Computed values

According to DFT (r2SCAN), a Ru3Nb(0001) slab (P6_3/mmc) (thickness t = 8.7 Å) has a specific surface energy of 2.24 J m⁻².
According to DFT-PBEsol, an InRuZr(001) slab (Cmcm) (thickness t = 11.0 Å) has a specific surface energy of 1.74 J m⁻².
At the DFT-PBEsol level, the (010) surface of Rb2LiAs (Cmcm) (20.5 Å film) shows a specific surface energy of 0.54 J m⁻².
According to DFT (r2SCAN), the (100) surface of SrRhGa (P4/nmm) (13.1 Å film) has a specific surface energy of 1.03 J m⁻².
At the rMS-RPBEl level, a Mo5Nb2Ta(100) slab (I4/mmm) (thickness t = 9.0 Å) (remark: doubtful: it includes the strain energy of another functional's geometry) shows a specific surface energy of 2.79 J m⁻².
At the r2SCAN+SOC level, a WTi4Ge3(101) slab (I4/mcm) (thickness t = 9.0 Å) (remark: doubtful: it includes the strain energy of another functional's geometry) shows a specific surface energy of 2.00 J m⁻².
According to DFT (LDA), an Al3NiTi2(10-10) slab (P6_3/mmc) (thickness t = 8.8 Å) (remark: doubtful: it includes the strain energy of another functional's geometry) has a specific surface energy of 1.98 J m⁻².
According to DFT-PBEsol, the (110) surface of Ge3Se4 (C2/m) (14.3 Å film) has a specific surface energy of 0.27 J m⁻².